DFT results

Calculations on Zr2VCo2Cu (C2/m, monoclinic) with PET-OMat-S (machine-learned potential) yield a transverse speed of sound in a polycrystal of 2.887 km/s and an elastic Debye temperature of 392.2 K.